[HSE06] near-interface C dangling bond (three C–Si back bonds) in polar-face 4H-SiC/SiO2 after Cl addition, at a depth of 1.0 Å in 4H-SiC, measured from interface 2 between its C face (000-1) and SiO2 (remark: one site in one model; shallow levels aren't counted; a lower structure may be missing): thermodynamically stable charge state over the entire 4H-SiC band gap = 0.00 e
[PBEsol + Landauer transport] Si at the grain boundary of a Σ3 (112)[1-10] symmetric tilt bicrystal of fcc Ir, occupying Ir lattice sites, 2.76 solutes per nm² (remark: the same calculation in r2SCAN missed its lab check on pure metals' clean boundaries; may not be converged): additional specific resistance due to the solute = 0.13 fΩ m², area-specific resistance = 0.693 fΩ m², mean electron reflectivity = 58.1 %, G/A (Landauer) = 0.8391 ×10¹⁵ S/m²
[r²SCAN] amorphous Ga-Zn mixed oxide with a molar Ga-to-Zn ratio of 1:1, Zn atom (neighbours O at 1.87, 1.89 and 2.02 Å; H at 1.90 Å; nearest metal Zn at 2.74 Å; 1.9 Å from the defect) at interstitial H (charge 0; as H on metal; nearest metals Zn at 1.8 Å, Zn at 1.9 Å, Zn at 2.2 Å, Zn at 2.6 Å and Zn at 2.8 Å) (remark: a learned potential made the glass; the structure isn't a minimum in HSE06; the isotropic part lacks core polarization; this form is never the stable one in HSE06): isotropic ⁶⁷Zn hyperfine coupling constant = -40.4 MHz, principal value of A(⁶⁷Zn) with the smallest magnitude = -30.5 MHz, intermediate-magnitude principal value of the ⁶⁷Zn hyperfine tensor = -39.1 MHz, ⁶⁷Zn hyperfine tensor eigenvalue of greatest magnitude = -51.5 MHz
[rev-vdW-DF2//r2SCAN+rVV10] O2 adsorbed on hydroxylated α-Al2O3(0001), with 15.3 bridging OH per nm², coverage 0.73 per nm², intact (remark: not checked against measurements): adsorption energy E_ads (negative = exothermic) = -0.12 eV
[PBEsol ΔSCF on r2SCAN+rVV10 geometries] adsorbate-free Ru(0001), C atom (in C8H10ORu; bonded to H, 2 C and Ru; one of 5 alike) of reacted RuCpEt(CO)2 (split into C8H10ORu (on Ru) and CO (on Ru)), adsorbed at a surface density of 0.99 × 10¹⁴ per cm² (remark: not checked against measurements; other products may be lower; a charge-transfer final state, so the main line may lie higher): core-level C 1s binding-energy shift (relative to C bonded to H, 2 C and Ru in gaseous RuCpEt(CO)2, after adding the adsorbate-free surface's work function) = -0.92 eV
[ωB97M-V//ωB97X-D3(BJ)] SiHF2Cl⁻(g) → SiHFCl(g) + F⁻(g) (remark: not checked against measurements; the ion is at best metastable): dissociation energy at 0 K = 3.31 eV
[r2SCAN+rVV10] amorphous Si3N4 with 4.3×10¹⁴ cm⁻² NH2 and 4.3×10¹⁴ cm⁻² NH, reaction Mo(CO)6 → Mo(CO)5* + CO at a full inhibitor layer of butanoic acid (bound by nPrCOOH + NH2* → C4H7O2* + NH3; 4.3 per nm²), less one molecule per cell,, 1.16 nm² supercell (remark: an unconfirmed saddle; one patch of a glass that a learned potential made; the slab has a lower form): TS bond length of the reacting Mo–N pair = 2.95 Å, TS bond length of the reacting Mo–C pair = 2.94 Å
[scalar-relativistic r2SCAN] an isolated pair of neutral Cl and K atoms, lowest electronic state found: energy of the highest occupied orbital at an internuclear distance of 0.15 Å = -5.20 eV, energy of the highest occupied orbital at an internuclear distance of 0.2 Å = -4.34 eV, energy of the highest occupied orbital at an internuclear distance of 0.25 Å = -3.60 eV, energy of the highest occupied orbital at an internuclear distance of 0.3 Å = -2.97 eV, energy of the highest occupied orbital at an internuclear distance of 0.35 Å = -1.61 eV, energy of the highest occupied orbital at an internuclear distance of 0.4 Å = -1.63 eV